Compound	Theory	Remark	Result
glassy niobium lanthanum titanium silicon oxide (Nb₀.₆₁La₀.₁₇Ti₀.₁₂Si₀.₁O₂.₂₂)	r2SCAN+rVV10	a learned potential made the glass	harmonic vibrational heat capacity per unit mass at 500 K 0.567 J/(g K); harmonic vibrational heat capacity per unit mass at 600 K 0.589 J/(g K)
glassy Te-Se-Ge-Sb (24 at.% Se, 22 at.% Ge and 22 at.% Sb, balance Te)	r2SCAN+rVV10	a learned potential made the glass; its conductivities tend to be high	Cahill-Watson-Pohl minimum thermal conductivity at T = 300 K 0.26 W/m-K; κ_min (Cahill-Pohl, high-T limit) 0.26 W/m-K; speed of sound (longitudinal) 2.28 km/s; shear wave velocity 1.21 km/s
amorphous Sn31Ge28In22Ga19 oxide	r2SCAN+rVV10	a learned potential made the glass	Cahill-Watson-Pohl minimum thermal conductivity at T = 300 K 0.92 W/m-K; κ_min (Cahill-Pohl, high-T limit) 1.0 W/m-K; speed of sound (longitudinal) 5.00 km/s; shear wave velocity 2.55 km/s
melt-quenched amorphous Ta-Ni (35 at.% Ni, balance Ta)	r2SCAN	a learned potential made the glass	harmonic vibrational heat capacity per unit mass at 100 K 0.126 J/(g K); harmonic vibrational heat capacity per unit mass at 150 K 0.151 J/(g K); harmonic vibrational heat capacity per unit mass at 200 K 0.163 J/(g K); harmonic vibrational heat capacity per unit mass at 250 K 0.169 J/(g K); harmonic vibrational heat capacity per unit mass at 300 K 0.172 J/(g K); harmonic vibrational heat capacity per unit mass at 400 K 0.176 J/(g K)